DFT results

We ran r²SCAN on Pa₃NiAs₆ (space group P4/nmm) and found that its magnetic moment is 0.00 μB/atom.

When PtIn₄ (space group I4₁/amd) is calculated with r²SCAN, the magnetic moment is 0.00 μB/atom.

When Ra₂SrMoO₆ (space group R3̄) is calculated with r²SCAN, the magnetic moment is 0.00 μB/atom.

We ran HSE on B8 MnO and found that its magnetic moment is 0.00 μB/atom.

When Eu₂CrTaO₆ (space group Fm3̄m) is calculated with r2SCAN+U, the magnetic moment is 1.10 μB/atom.

We ran r²SCAN on Li₄CrSbO₆ (space group C2) and found that its magnetic moment is 0.00 μB/atom.

We ran r²SCAN on Sc₂Fe (space group P1̄) (remark: the magnetic order is undecided) and found that its magnetic moment is 0.00 μB/atom.

We ran r²SCAN on ZrFeCoAl (space group F4̄3m) and found that its magnetic moment is 0.00 μB/atom.

When YMg2Ga (space group Cmcm) is calculated with r²SCAN, the magnetic moment is 0.00 μB/atom.

We ran r²SCAN on Lu₂Fe₂Ga₁₁ (space group I4/mmm) and found that its magnetic moment is 0.00 μB/atom.

We ran GGA-PBE on NiV₂S₄ (space group C2/m) and found that its magnetic moment is 0.00 μB/atom.

We ran r²SCAN on Y₂Pt₃Si (space group P6/mmm) and found that its magnetic moment is 0.00 μB/atom.